Computed values

rhombohedral PdPt₃Si₃SnTi₄ (space group R3m) | rSCAN | hole mass (harmonic mean over directions): 0.736 m_e | energy of mixing from Ti4PdPt3Sn4 and Ti4PdPt3Si4 in the P-43m structure: 22.27 meV/atom
AlInGa4P3As3 (space group P1) | DFT-PBE | hole mass (harmonic mean over directions): 0.156 m_e | energy of mixing from In2Ga4P3As3 and Al2Ga4P3As3 in the P1 structure: 10.49 meV/atom
monoclinic Al₃As₈Ga₃In₂ (space group C2) | DFT-PBEsol | hole mass (harmonic mean over directions): 0.111 m_e | energy of mixing from InGa3As4 and InAl3As4 in the Amm2 structure: 2.072 meV/atom
Cd2HfSiO6 (space group Cm) | DFT-PBE (remark: doubtful) | hole mass (harmonic mean over directions): 2.062 m_e
AlGaAs2 (space group Cm) | DFT-PBEsol | hole mass (harmonic mean over directions): 0.152 m_e
monoclinic CdMg₂O₈Zn₅ (space group Pm) | DFT-PBEsol | hole mass (harmonic mean over directions): 0.621 m_e | energy of mixing from MgZn3O4 and MgCd3O4 in the Pm structure: 12.44 meV/atom
rhombohedral Al₂GaO₆Sc (space group R3) | DFT-PBE | hole mass (harmonic mean over directions): 1.201 m_e
hexagonal ClMg₂P (space group P6̄m2) | PBE+D3(BJ) | hole mass (harmonic mean over directions): 0.650 m_e
monoclinic Al₄As₂PSb (space group Pm) | DFT-PBE | hole mass (harmonic mean over directions): 0.369 m_e | shear modulus (Hill average): 38.04 GPa | Young's modulus (Hill average): 95.50 GPa | highest zone-centre vibration of the computed cell: 389.3 cm⁻¹ | energy of mixing from Al4As3Sb and Al4P3Sb in the Pmm2 structure: 4.646 meV/atom
monoclinic C₂Li₃NaO₆ (space group C2/m) | DFT-PBEsol (remark: doubtful) | hole mass (harmonic mean over directions): 3.747 m_e
Na3LiH4 (space group Pm-3m) | DFT-PBEsol | hole mass (harmonic mean over directions): 0.959 m_e | shear modulus (Hill average): 23.68 GPa | Young's modulus (Hill average): 55.02 GPa | highest zone-centre vibration of the computed cell: 913.9 cm⁻¹
rhombohedral AlGaLa₂O₆ (space group R3̄) | PBE+D3 (remark: doubtful) | hole mass (harmonic mean over directions): 1.640 m_e
rhombohedral BrClTl₂ (space group R3̄m) | DFT-PBEsol (remark: doubtful) | hole mass (harmonic mean over directions): 0.362 m_e
In3Ga2P5 (space group Imm2) | revPBE | hole mass (harmonic mean over directions): 0.163 m_e
monoclinic Al₂As₃K₄Na₂P (space group Cm) | DFT-PBEsol | hole mass (harmonic mean over directions): 2.260 m_e
monoclinic GaInO₈Sc₂Zn₂ (space group Cm) | DFT (LDA) | hole mass (harmonic mean over directions): 1.908 m_e
monoclinic CdMgS₃SeZn₂ (space group Cm) | r2SCAN+rVV10 | hole mass (harmonic mean over directions): 0.474 m_e | energy of mixing from CdZn3S3Se and CdMg3S3Se in the R3m structure: 6.154 meV/atom
ScSbGe2Se5 (space group P3m1) | rVV10 | hole mass (harmonic mean over directions): 0.785 m_e | highest zone-centre vibration of the computed cell: 249.6 cm⁻¹
WMoO6 (space group Pm) | DFT-PBEsol (remark: doubtful) | hole mass (harmonic mean over directions): 1.733 m_e
monoclinic S₃SeSi₂ (space group C2) | DFT-PBEsol | hole mass (harmonic mean over directions): 1.092 m_e | energy of mixing from SiS2 and SiSe2 in the I-42d structure: 4.557 meV/atom
monoclinic Ge₂LuO₇Sc (space group C2) | vdW-DF | hole mass (harmonic mean over directions): 2.708 m_e
cubic Al₃F₁₂Y (space group Im3̄m) | DFT-r2SCAN (remark: doubtful) | hole mass (harmonic mean over directions): 4.565 m_e | energy of mixing from YF3 and AlF3 in the Pm-3m structure: 68.10 meV/atom
triclinic Na₄O₁₂SbTa₃ (space group P1̄) | DFT-PBE (remark: doubtful) | hole mass (harmonic mean over directions): 4.069 m_e
monoclinic AgAuCu₂La₄Se₈ (space group P2) | r2SCAN+D4 | hole mass (harmonic mean over directions): 0.930 m_e